Calculated properties

tetragonal Ba$_{6}$As$_{3}$O$_{2}$ in No. 139 by r2SCAN+rVV10 → PDOS(E$_{F}$) of barium 5d orbitals per eV per atom of Ba 0.17, PDOS(E$_{F}$) of arsenic 4s orbitals per eV per atom of As 0.003, PDOS(E$_{F}$) of arsenic 4p orbitals per eV per atom of As 1.70, PDOS(E$_{F}$) of oxygen 2p orbitals per eV per atom of O 0.059
C54 TiSi2 in Fddd by r²SCAN → PDOS(E$_{F}$) of titanium 3d orbitals per eV per atom of Ti 0.73, PDOS(E$_{F}$) of silicon 3p orbitals per eV per atom of Si 0.12
tetragonal Sc$_{2}$CoSn$_{2}$ in No. 141 by r²SCAN → PDOS(E$_{F}$) of scandium 3d orbitals per eV per atom of Sc 0.48, PDOS(E$_{F}$) of cobalt 3d orbitals per eV per atom of Co 0.22, PDOS(E$_{F}$) of tin 5s orbitals per eV per atom of Sn 0.008, PDOS(E$_{F}$) of tin 5p orbitals per eV per atom of Sn 0.11
Hf2ZnGe2 in C2/m by r²SCAN → PDOS(E$_{F}$) of hafnium 5d orbitals per eV per atom of Hf 0.42, PDOS(E$_{F}$) of zinc 3d orbitals per eV per atom of Zn 0.008, PDOS(E$_{F}$) of germanium 4s orbitals per eV per atom of Ge 0.012, PDOS(E$_{F}$) of germanium 4p orbitals per eV per atom of Ge 0.055
orthorhombic MnIr$_{4}$Ga$_{3}$ in No. 47 by r²SCAN → PDOS(E$_{F}$) of manganese 3d orbitals per eV per atom of Mn 0.19, PDOS(E$_{F}$) of iridium 5d orbitals per eV per atom of Ir 0.25, PDOS(E$_{F}$) of gallium 4s orbitals per eV per atom of Ga 0.006, PDOS(E$_{F}$) of gallium 4p orbitals per eV per atom of Ga 0.053
monoclinic Ba$_{3}$Al$_{2}$Ge$_{2}$ in No. 12 by r²SCAN → PDOS(E$_{F}$) of barium 5d orbitals per eV per atom of Ba 0.52, PDOS(E$_{F}$) of aluminum 3p orbitals per eV per atom of Al 0.44, PDOS(E$_{F}$) of germanium 4s orbitals per eV per atom of Ge 0.020, PDOS(E$_{F}$) of germanium 4p orbitals per eV per atom of Ge 0.30
tetragonal MgZr$_{3}$Zn$_{4}$ in No. 139 by r²SCAN → PDOS(E$_{F}$) of zirconium 4d orbitals per eV per atom of Zr 0.71, PDOS(E$_{F}$) of zinc 3d orbitals per eV per atom of Zn 0.009
trigonal LiAgRuBr$_{6}$ in No. 163 by r2SCAN+rVV10 → PDOS(E$_{F}$) of silver 4d orbitals per eV per atom of Ag 0.17, PDOS(E$_{F}$) of ruthenium 4d orbitals per eV per atom of Ru 1.71, PDOS(E$_{F}$) of bromine 4p orbitals per eV per atom of Br 0.20
trigonal Ba$_{14}$Au$_{6}$N$_{3}$ in No. 156 by r²SCAN → PDOS(E$_{F}$) of barium 5d orbitals per eV per atom of Ba 0.60, PDOS(E$_{F}$) of gold 5d orbitals per eV per atom of Au 0.022, PDOS(E$_{F}$) of nitrogen 2p orbitals per eV per atom of N 0.12
orthorhombic TaWS$_{4}$ in No. 35 by r2SCAN+rVV10 → PDOS(E$_{F}$) of tantalum 5d orbitals per eV per atom of Ta 0.77, PDOS(E$_{F}$) of tungsten 5d orbitals per eV per atom of W 0.68, PDOS(E$_{F}$) of sulfur 3p orbitals per eV per atom of S 0.11
monoclinic SrAu$_{11}$Ga in No. 12 by r²SCAN → PDOS(E$_{F}$) of strontium 4d orbitals per eV per atom of Sr 0.28, PDOS(E$_{F}$) of gold 5d orbitals per eV per atom of Au 0.072, PDOS(E$_{F}$) of gallium 4s orbitals per eV per atom of Ga 0.083, PDOS(E$_{F}$) of gallium 4p orbitals per eV per atom of Ga 0.40
rhombohedral Sr$_{2}$Rh$_{3}$Si in No. 166 by r²SCAN → PDOS(E$_{F}$) of strontium 4d orbitals per eV per atom of Sr 0.16, PDOS(E$_{F}$) of rhodium 4d orbitals per eV per atom of Rh 0.53, PDOS(E$_{F}$) of silicon 3p orbitals per eV per atom of Si 0.43
Hf4TiN4 in I4/m by r²SCAN → PDOS(E$_{F}$) of hafnium 5d orbitals per eV per atom of Hf 0.44, PDOS(E$_{F}$) of titanium 3d orbitals per eV per atom of Ti 1.27, PDOS(E$_{F}$) of nitrogen 2p orbitals per eV per atom of N 0.099
monoclinic Ni$_{2}$IrSn$_{4}$ in No. 12 by r²SCAN → PDOS(E$_{F}$) of nickel 3d orbitals per eV per atom of Ni 0.50, PDOS(E$_{F}$) of iridium 5d orbitals per eV per atom of Ir 0.41, PDOS(E$_{F}$) of tin 5s orbitals per eV per atom of Sn 0.054, PDOS(E$_{F}$) of tin 5p orbitals per eV per atom of Sn 0.34
triclinic Cu$_{3}$OF$_{5}$ in No. 2 by r²SCAN → PDOS(E$_{F}$) of copper 3d orbitals per eV per atom of Cu 0.18, PDOS(E$_{F}$) of oxygen 2p orbitals per eV per atom of O 0.60, PDOS(E$_{F}$) of fluorine 2p orbitals per eV per atom of F 0.026
orthorhombic PdCu$_{5}$Zn$_{6}$ in No. 65 by r²SCAN → PDOS(E$_{F}$) of palladium 4d orbitals per eV per atom of Pd 0.17, PDOS(E$_{F}$) of copper 3d orbitals per eV per atom of Cu 0.074, PDOS(E$_{F}$) of zinc 3d orbitals per eV per atom of Zn 0.007